Compound  Case  Theory  Remark  Result
elementary step SiClOH* + * → OH* + SiCl* on tetragonal MoSi2(112) with Si termination  -  rev-vdW-DF2  this method missed its lab check; the surface itself rearranges  barrier height from the adsorbed reactant to the transition state 0.43 eV
the reaction CH2C* → CH2* + C* on Mo(110)  -  optB88-vdW//rev-vdW-DF2  the same calculation in rev-vdW-DF2 missed its lab check  barrier height from the adsorbed reactant to the transition state 1.21 eV
the reaction cyclo[C(CHCH)CCHCHCH]* → cyclo[C(CCH)CCHCHCH]* + H* on Rh(211)  -  rev-vdW-DF2  this method missed its lab check  barrier height from the adsorbed reactant to the transition state 0.47 eV
TiBr* -> Ti* + Br* on TiN(100) terminated by both N and Ti  -  optB88-vdW//rev-vdW-DF2  the same calculation in rev-vdW-DF2 missed its lab check; the top lies below the separated reactants or products  barrier height from the adsorbed reactant to the transition state 0.95 eV
splitting of chemisorbed SiH2CH3 into adsorbed SiHCH3 and a hydrogen adatom on Si-terminated TaSi2(10-12)  -  r2SCAN+rVV10//rev-vdW-DF2  the same calculation in rev-vdW-DF2 missed its lab check; further bonds break past the saddle  barrier height from the adsorbed reactant to the transition state 0.05 eV
the reaction Si2* → 2 Si* on Ru(10-15)  -  r2SCAN+rVV10//rev-vdW-DF2  the same calculation in rev-vdW-DF2 missed its lab check; an adsorbate's atoms are at most weakly bonded to each other  barrier height from the adsorbed reactant to the transition state 0.86 eV
elementary step CH3NHCH* + * → CH3NHC* + H* on Co(0001)  -  RPBE//rev-vdW-DF2  -  barrier height from the adsorbed reactant to the transition state 0.03 eV
the reaction Ta(NH)Cl3* → TaCl3* + NH* on N-terminated ε-TaN(10-11)  -  r2SCAN+rVV10//rev-vdW-DF2  the same calculation in rev-vdW-DF2 missed its lab check; the saddle has no imaginary mode on a rigid slab; the barrier may be too low, as DFT didn't follow the whole path  barrier height from the adsorbed reactant to the transition state 0.70 eV
dissociation of adsorbed C2H2 into 2 adsorbed CH on Ir(111) at a Zn precoverage of 15.5 nm⁻²  in-plane cell area 1.03 nm²  rev-vdW-DF2  this method missed its lab check on clean surfaces' barriers; the saddle has no imaginary mode on a rigid slab  barrier height from the adsorbed reactant to the transition state 2.21 eV; transition-state energy relative to the separately adsorbed products 0.35 eV; apparent activation energy relative to the gas-phase reactant 1.44 eV
the reaction AlClI2* → AlClI* + I* on Al-terminated Al3Ti(110)  -  optB88-vdW//rev-vdW-DF2  the same calculation in rev-vdW-DF2 missed its lab check  barrier height from the adsorbed reactant to the transition state 0.06 eV; apparent activation energy relative to the gas-phase reactant -2.23 eV
SiCl3I* dissociation to SiCl2I* + Cl* over the Ru/Si-terminated CsCl-type RuSi(110) slab  -  r2SCAN+rVV10//rev-vdW-DF2  the same calculation in rev-vdW-DF2 missed its lab check; only an estimate, as no saddle converged  barrier height from the adsorbed reactant to the transition state 0.31 eV; apparent activation energy relative to the gas-phase reactant -0.53 eV
the reaction CH3NH2* → CH3NH* + H* on Al-terminated Al3Ta(110)  -  RPBE//rev-vdW-DF2  -  barrier height from the adsorbed reactant to the transition state 1.29 eV; apparent activation energy relative to the gas-phase reactant 0.68 eV
reaction cyclo[C(CH3)(SiH3)CHCHCHCH]* → (MeCp)* + SiH3* on Sc/Si-terminated ScSi(010) (axes c < a < b)  -  r2SCAN+rVV10//rev-vdW-DF2  the same calculation in rev-vdW-DF2 missed its lab check; the program warned about an electronic state; it probably has a faster way to split  barrier height from the adsorbed reactant to the transition state 0.48 eV; apparent activation energy relative to the gas-phase reactant -1.74 eV
reaction Al(CH3CH(CH2)CH3)(CH3CH(CH3)O)* → Al(CH3CH(CH3)O)* + CH3CH(CH2)CH3* on Al-terminated γ-TiAl(110)  -  optB88-vdW//rev-vdW-DF2  the same calculation in rev-vdW-DF2 missed its lab check  barrier height from the adsorbed reactant to the transition state 1.01 eV
CHC(C)CHCHC* dissociation to CHCHC* + CHCC* on NiSi2(111)-Si  -  RPBE//rev-vdW-DF2  the surface itself rearranges  barrier height from the adsorbed reactant to the transition state 1.07 eV
elementary step CH2CH2OH* + * → CH2CHOH* + H* on Ni(111)  -  r2SCAN+rVV10//rev-vdW-DF2  the same calculation in rev-vdW-DF2 missed its lab check  barrier height from the adsorbed reactant to the transition state 0.38 eV
scission of surface-bound CH3C(C)CH into surface-bound CH3CCH and a carbon adatom on the Al/Co termination of CoAl(110)  -  optB88-vdW//rev-vdW-DF2  the same calculation in rev-vdW-DF2 missed its lab check  barrier height from the adsorbed reactant to the transition state 0.73 eV
CH3C(C)CH* dissociation to CH3CC* + CH* on Mo3Si(110)-Si  -  r2SCAN+rVV10//rev-vdW-DF2  the same calculation in rev-vdW-DF2 missed its lab check  barrier height from the adsorbed reactant to the transition state 1.71 eV
SiCl2N(CH3)2* dissociation to N(CH3)2* + SiCl2* on NbSi2(10-12)-Si  -  RPBE//rev-vdW-DF2  -  barrier height from the adsorbed reactant to the transition state 0.49 eV
elementary step CH3CHCH* → CH3CCH* + H* on β-Mo2N(001) (Mo/N termination)  -  r2SCAN+rVV10//rev-vdW-DF2  the same calculation in rev-vdW-DF2 missed its lab check  barrier height from the adsorbed reactant to the transition state 0.35 eV
reaction CH3CHC* → CH2CHC* + H* on Si-terminated ZrSi2(021) (axes c < a < b)  -  optB88-vdW//rev-vdW-DF2  the same calculation in rev-vdW-DF2 missed its lab check  barrier height from the adsorbed reactant to the transition state 1.10 eV
reaction AlCpI* → AlI* + (Cp)* on Al/Rh-terminated RhAl(110)  -  r2SCAN+rVV10//rev-vdW-DF2  the same calculation in rev-vdW-DF2 missed its lab check  barrier height from the adsorbed reactant to the transition state 0.37 eV
cyclo[C(CH2CH3)(SiI2)CHCHCHCH]* dissociation to (EtCp)* and SiI2* over Si-terminated IrSi(011) (indexed with b < a < c)  -  optB88-vdW//rev-vdW-DF2  the same calculation in rev-vdW-DF2 missed its lab check; a lower path, on which other bonds change too, may exist  barrier height from the adsorbed reactant to the transition state 1.00 eV
elementary step CH3CH(CH2)CH3* → CH3C(CH2)CH3* + H* at the Al/Ir-terminated (110) surface of IrAl  -  RPBE//rev-vdW-DF2  -  barrier height from the adsorbed reactant to the transition state 0.65 eV
reaction Cu(acac)* → Cu* + acac* on Al-terminated θ-CuAl2(001)  acac: acetylacetonate  r2SCAN+rVV10//rev-vdW-DF2  the same calculation in rev-vdW-DF2 missed its lab check; the surface itself rearranges; the saddle has no imaginary mode on a rigid slab  barrier height from the adsorbed reactant to the transition state 0.32 eV
the reaction AlH(CH3)2* → AlH(CH3)* + CH3* on Al/Sc-terminated Al3Sc(111) precovered with 16.4 Al per nm²  1.16 nm² cell  r2SCAN+rVV10//rev-vdW-DF2  the same calculation in rev-vdW-DF2 missed its lab check on clean surfaces' barriers; the surface itself rearranges; the layer rearranges into a lower form than its reference; an adsorbed state may be short-lived; counts from the reactant's rearranged layer  barrier height from the adsorbed reactant to the transition state 0.40 eV
elementary step AlH2Cl* → AlHCl* + H* at the Al/Ni-terminated (110) surface of NiAl  -  RPBE//rev-vdW-DF2  the top lies below the separated reactants or products  barrier height from the adsorbed reactant to the transition state -0.01 eV; apparent activation energy relative to the gas-phase reactant -1.42 eV
cyclo[CH(SiI2)CHCHCHCH]* -> (Cp)* + SiI2* on Si-terminated CoSi2(111)  -  r2SCAN+rVV10//rev-vdW-DF2  the same calculation in rev-vdW-DF2 missed its lab check  barrier height from the adsorbed reactant to the transition state 0.43 eV
reaction Rh(Cp)* → Rh(cyclo[CCHCHCHCH])* + H* on Si-terminated MnP-type RhSi(011) (axes b < a < c)  -  RPBE//rev-vdW-DF2  the barrier may be too low, as DFT didn't follow the whole path  barrier height from the adsorbed reactant to the transition state 2.05 eV
elementary step SiH2OCH(CH2N(CH3)2)(CH3)* → SiH2* + dmap* over Cu(111)  dmap: 1-dimethylamino-2-propoxide  r2SCAN+rVV10//rev-vdW-DF2  the same calculation in rev-vdW-DF2 missed its lab check  barrier height from the adsorbed reactant to the transition state 1.01 eV
the reaction CH3CH2CH2CH3* → CH3CH2CH2CH2* + H* on Si-terminated C54-TiSi2(111)  -  rev-vdW-DF2  this method missed its lab check  barrier height from the adsorbed reactant to the transition state 1.44 eV; apparent activation energy relative to the gas-phase reactant 1.07 eV
CH3CHO(ads) → CH3CO(ads) + H(ads) on Ni-terminated δ-Ni2Si(100) (axes b < a < c)  -  r2SCAN+rVV10//rev-vdW-DF2  the same calculation in rev-vdW-DF2 missed its lab check  barrier height from the adsorbed reactant to the transition state 0.05 eV; apparent activation energy relative to the gas-phase reactant -1.04 eV